DFT results

With MACE-MPA-0 (machine-learned potential), we obtain for the Bi_Te defect in BeCu2SiTe4 (I-42m) (1 in every 16 substituted) a substitution energy E_sub of 1.17 eV.

Calculations on the (11-20) surface of CdHg4Se2Te3 (R3m) (6.8 Å film) with HSE12s yield an electron affinity of 4.14 eV.

Calculations on Ba2CaCr2O6 (I4/mmm) with HISS yield a calculated largest eigenvalue gap in the neighborhood of the Fermi level of 2.644 eV, a calculated E_gap (HOMO-LUMO) of 2.644 eV and a maximum spin magnetic moment on a single atom of 2.530 Bohr magnetons.

Calculations on a (100)-oriented surface of MoPd2 (Cmcm) (slab thickness = 4.1 Å) with LDA yield a work function φ of 5.42 eV.

With MS-PBEl, we obtain for BaCuCrTeS2 (P21/m) a magnetic moment of 0.50 μB per atom.

Calculations on the Ni_Li defect in LiBa2RuO6 (Fm-3m) (1 in every 4 substituted) with r2SCAN yield an a-axis lattice constant of 8.045 Å, a mean distance between the dopant and its 6 nearest neighbours of 2.073 Å and a ΔV/V (per-atom volumes) of -0.603 %.

Calculations on the (11-20) surface of Hf2TiSiC4 (P3m1) (8.5 Å film) with HSE06 yield an ionization energy of 3.93 eV.

Calculations on Ba6GaBiSb (P-6) with r2SCAN yield a mean atomic volume of 42.9 Å³/atom.

With PBEsol, we obtain for Pt substituting for Fe in LiLa2FeO6 (R-3) (1 in 4) (remark: not the ground state) a net spin magnetisation per cell of 10 Bohr magnetons and a maximum spin magnetic moment on a single atom of 2.208 Bohr magnetons.

With r2SCAN+D3(BJ), we obtain for As substituting for Se (site 2 of 3) in In2SeS (P3m1) (1 in 9) a net spin magnetisation per cell of 1 Bohr magnetons and a maximum spin magnetic moment on a single atom of 0.295 Bohr magnetons.

Calculations on Ni2CuIn (I-4m2) with r2SCAN yield a mean atomic volume of 12.9 Å³/atom.

Calculations on Ca3Mn2CoRu3P6 (F222) with PET-OMat-S (machine-learned potential) yield a mean atomic volume of 15.6 Å³/atom.

With r2SCAN+D3(BJ)-ATM, we obtain for a (110)-oriented surface of Pd5Ag4Zn (P4/mmm) (slab thickness = 8.0 Å) a calculated VBM–CBM gap of 0.00 eV.

With PBEsol, we obtain for the Ga_Pd defect in PdSnSe3 (C2/m) (1 in every 6 substituted) (remark: doubtful) a net spin magnetisation per cell of 0.215 Bohr magnetons and a maximum spin magnetic moment on a single atom of 0.073 Bohr magnetons.

Calculations on a neutral Se interstitial in CuGeAsSe (R3m) (28-atom cell) with r2SCAN yield an electronic DOS in a window of about ±0.4 eV centered on the Fermi energy of 0.295 states/eV per atom.

Calculations on a (100)-oriented surface of Hg2ZnS3 (Cmc21) (slab thickness = 18.1 Å) with HISS (remark: doubtful: it includes the strain energy of another functional's geometry) yield a γ_surf of 0.24 J/m^2.

Calculations on Y4SnSiS2 (I-4m2) with PET-OMAD-S (machine-learned potential) yield a polycrystalline shear modulus in the Voigt-Reuss-Hill approximation of 42.90 GPa, a Young's modulus (Voigt–Reuss–Hill average) of 108.1 GPa, a maximum zone-centre phonon frequency ω_max of the modelled cell of 287.7 cm^-1, an excess enthalpy over a mechanical mixture of I41/amd Y2SiS and I41/amd Y2SnS of 18.72 meV atom⁻¹, a Poisson's ratio (Voigt–Reuss–Hill average) of 0.260 and a polycrystalline longitudinal elastic wave velocity vl of 5.157 km/s.

Calculations on the (101) surface of Sr3Au2Sn (P4/mmm) (7.2 Å film) with SOGGA yield a work function φ of 3.11 eV.

With HSE06, we obtain for LaSc3Lu4S12 (Pm) a calculated VBM–CBM gap of 2.75 eV.

Calculations on TaAu5 (Amm2) with r2SCAN yield an electronic DOS in a window of about ±0.4 eV centered on the Fermi energy of 0.485 states/eV per atom.

With PBEsol, we obtain for IrCo (R-3m) an a-axis lattice constant of 2.637 Å, a unit-cell parameter c of 24.93 Å, a volumetric mass density of 16.66 g/cm3, an avg. NN distance rNN of 2.502 Å and a minimum distance between any two atoms of 2.427 Å.

In the lab, AlN (P63mc) shows an ionisation energy of 9.5 eV (air-exposed epitaxial film, unchanged after sputter and anneal, synchrotron ARUPS). Calculations on a (110)-oriented surface of aluminum nitride (AlN) (P42/mnm) (slab thickness = 5.6 Å) with r2SCAN yield an ionization energy of 6.11 eV.

With r2SCAN+SOC, we obtain for Zr substituting for V (site 1 of 2) in Ta3NbV2C6 (P4mm) (1 in 8) (remark: doubtful: it includes the strain energy of another functional's geometry) a substitution energy E_sub of -1.04 eV.

With optPBE-vdW, we obtain for a (010)-oriented surface of K5AuCl4 (C2/m) (slab thickness = 8.9 Å) an ionization energy of 5.08 eV.